Simulation summary

[HSE] orthorhombic Y3Ti4O12 (yttrium titanium oxide) [Pnma, #62]: calculated least direct gap = 1.59 eV
[HSE] Rb2ZrSi3O9 [P63/m]: calculated least direct gap = 6.90 eV, calculated band gap with spin-orbit coupling = 6.66 eV
[HSE] orthorhombic SnH3SBr3 [Pmc21, #26]: calculated least direct gap = 1.39 eV, calculated band gap with spin-orbit coupling = 1.22 eV, calculated least direct gap with spin-orbit coupling = 1.23 eV
[HSE] C5H7BClNO2 [Pc]: calculated least direct gap = 4.54 eV, calculated band gap with spin-orbit coupling = 4.53 eV
[HSE] monoclinic Ca2ZnP2 (calcium zinc phosphide) [P21/c, #14]: calculated least direct gap = 1.94 eV, calculated band gap with spin-orbit coupling = 1.93 eV
[HSE] RbAc(SO4)2 [P-1]: calculated least direct gap = 7.79 eV, calculated band gap with spin-orbit coupling = 7.77 eV, calculated least direct gap with spin-orbit coupling = 7.79 eV
[HSE] rock-salt TlCl: calculated least direct gap = 3.02 eV, calculated band gap with spin-orbit coupling = 2.81 eV, calculated least direct gap with spin-orbit coupling = 2.81 eV [measured: TlCl (CsCl structure, Pm-3m): smallest direct gap 3.41 eV (4.2 K, X6+ to X6-); TlCl (cubic, Pm-3m): band gap 3.2 eV]
[HSE] tetragonal BiThNSe2 [P4/nmm, #129]: calculated least direct gap = 1.02 eV, calculated band gap with spin-orbit coupling = 0.15 eV, calculated least direct gap with spin-orbit coupling = 0.39 eV
[HSE] triclinic ordered Sb2Se2.25S0.75 [P-1, #2]: calculated least direct gap = 1.58 eV, calculated band gap with spin-orbit coupling = 1.42 eV, calculated least direct gap with spin-orbit coupling = 1.49 eV
[r2SCAN+rVV10] monoclinic Cs2UO2Br4 [P21/c, #14]: calculated least direct gap = 2.15 eV, calculated band gap with spin-orbit coupling = 1.95 eV
[HSE] SrReH9 [P63/mmc]: calculated least direct gap = 4.86 eV, calculated band gap with spin-orbit coupling = 4.57 eV, calculated least direct gap with spin-orbit coupling = 4.57 eV
[r²SCAN] SrInF5 [C2/c]: calculated least direct gap = 5.44 eV